Simulation summary

Zr6SnBi2 in P31m, neutral zirconium vacancy (VZr) (4-fold site), 27 atoms per supercell, pure elements as reference by PET-MAD-S 1.6 (machine-learned potential) -> formation enthalpy 1.13 eV